Calculated properties

Calculations on the aqueous conversion of [HfCl3(H2O)4]⁺ (pentagonal bipyramidal, singlet) to [HfCl3(H2O)5]⁺ (dodecahedral, singlet) (balanced by liquid water) with LC-ωPBE-D3(BJ)/SMD//B3LYP-D4 with no outer waters (remark: not checked against measurements) yield a standard Gibbs energy change (ΔG°, 25 °C) of 20.7 kJ/mol. With ωB97M-V/SMD//B3LYP-D4 with no outer waters, we obtain for the aqueous conversion of [Ce(C2H4O7P2)(H2O)4]⁻ (roughly pentagonal bipyramidal, doublet, ligand bound by 3 phosphoryl O, protonated at alcohol O) to [Ce(C2H5O7P2)(OH)(H2O)5]⁻ (square antiprismatic, doublet, ligand bound by 2 phosphoryl O, protonated at alcohol O and phosphoryl O) (balanced by liquid water; ligand, in any protonation state: 1-hydroxyethane-1,1-diphosphonate) (remark: not checked against measurements) a standard Gibbs energy change (ΔG°, 25 °C) of 25.0 kJ/mol. Calculations on the aqueous conversion of [Zr(H3SiO4)2(H2O)6]²⁺ (dodecahedral, singlet, ligand bound by 2 O, protonated at O ×6) to [Zr(H3SiO4)2(H2O)5]²⁺ (capped octahedral, singlet, ligand bound by 2 O, protonated at O ×6) (balanced by liquid water; ligand, in any protonation state: silicate) with PBE0-D3(BJ)/SMD//B3LYP-D4 with no outer waters (remark: not checked against measurements) yield a standard Gibbs energy change (ΔG°, 25 °C) of -19.9 kJ/mol. With PBE0-D3(BJ)/SMD//B3LYP-D4 with no outer waters, we obtain for the aqueous conversion of [Ca(C6H4O2)(OH)(H2O)5]⁻ (distorted dodecahedral, singlet, ligand bound by 2 phenolic O) to [Ca(C6H4O2)(OH)(H2O)4]⁻ (capped trigonal prismatic, singlet, ligand bound by 2 phenolic O) (balanced by liquid water; ligand, in any protonation state: catecholate) (remark: not checked against measurements) a standard Gibbs energy change (ΔG°, 25 °C) of 0.3 kJ/mol.